DFT results

C (Fd-3m), Al on C's site, charge +1, spin 1, about C3v symmetry, nucleus: C with 3 C at 1.49 to 1.50 Å and 1 Al at 1.81 Å, with the most spin, mean of 3 alike by HSE06 (remark: probably depends on the cell's size) -> isotropic ¹³C hyperfine coupling a 14.5 MHz, axial ¹³C hyperfine coupling b (A∥ = a + 2b) 15.3 MHz, net spin on the atom (in its Voronoi cell) 0.246 electrons, net s spin on the atom (in its PAW sphere) 0.009 electrons, net p spin on the atom (in its PAW sphere) 0.167 electrons
4H-carborundum, Y substituting for Si, 4H polytype, charge 0, spin 1/2, on the quasi-cubic site of Si, about Cs symmetry, nucleus: C with 4 Si at 1.86 to 1.90 Å, 2.72 Å from the atom with the most spin, mean of 2 alike by HSE06 -> isotropic ¹³C hyperfine coupling a 14.1 MHz, axial ¹³C hyperfine coupling b (A∥ = a + 2b) 6.86 MHz, net spin on the atom (in its Voronoi cell) 0.059 electrons, net s spin on the atom (in its PAW sphere) 0.003 electrons, net p spin on the atom (in its PAW sphere) 0.036 electrons